First-principles data

Q: What does r²SCAN give for rhombohedral CdGaAsSe [R3m] (remark: doubtful)?
A: The low-frequency dielectric constant is 12.7.

Q: What does r2SCAN+D3(BJ) give for tetragonal InAl4Sb5 (indium aluminum antimonide) [I-4m2]?
A: The low-frequency dielectric constant is 12.2.

Q: What does GGA-PBEsol give for rhombohedral Cs2RbRhF6 (cesium rubidium rhodium fluoride) [R-3] (+1.5% shear deformation between [11-20] and [0001])?
A: The low-frequency dielectric constant is 8.7.

Q: What does r²SCAN give for rhombohedral BeZnTe2 (beryllium zinc telluride) [R3m]?
A: The low-frequency dielectric constant is 9.4.

Q: What does r²SCAN give for tetragonal K2SrTa2O7 (potassium strontium tantalum oxide) [I4/mmm] (at p = 6 GPa)?
A: The low-frequency dielectric constant is 30.8.

Q: What does GGA-PBEsol give for trigonal Sr2CaSe3 (strontium calcium selenide) [P-3m1]?
A: The low-frequency dielectric constant is 11.7.

Task: estimate the r²SCAN result for orthorhombic Y2O3 (yttrium oxide) [Pbcn] (at p = 5 GPa).
Answer: low-frequency dielectric constant 17.3
In the lab, Y2O3 (Ia-3) at ambient pressure shows a static permittivity of 15 (approximate value).

Task: estimate the GGA-PBEsol result for trigonal Pb3Zr2HfO9 (lead zirconium hafnium oxide) [P3m1].
Answer: low-frequency dielectric constant 47.6

Q: What does GGA-PBEsol give for tetragonal NaHg2GaS4 (sodium mercury gallium sulfide) [I-42m] (remark: doubtful)?
A: The low-frequency dielectric constant is 14.4.

Q: What does GGA-PBEsol give for cubic BaSrMgMoO6 [F-43m] (at p = 5 GPa)?
A: The low-frequency dielectric constant is 26.6.

Task: estimate the GGA-PBEsol result for rhombohedral Na3AuTe2 (sodium gold telluride) [R-3c].
Answer: low-frequency dielectric constant 10.0

Q: What does GGA-PBEsol give for Al4Sb3As [P-43m] (remark: doubtful)?
A: The low-frequency dielectric constant is 13.1.

Q: What does r2SCAN+D4 give for rhombohedral CsCaN3O6 [R3]?
A: The low-frequency dielectric constant is 4.9.

Q: What does r2SCAN+D3(BJ) give for monoclinic CdSnGeZnO4 [Pm] (+4.5% shear deformation between [010] and [001]) (remark: doubtful)?
A: The low-frequency dielectric constant is 18.6.

Q: What does GGA-PBEsol give for LuAgSSe [R-3m] (+1.5% biaxial strain in the (11-20) plane)?
A: The low-frequency dielectric constant is 22.8.

Task: estimate the r2SCAN+D4 result for cubic MgZn3Se4 (magnesium zinc selenide) [P-43m] (lattice parameters set to MgZn3S4 values).
Answer: low-frequency dielectric constant 7.5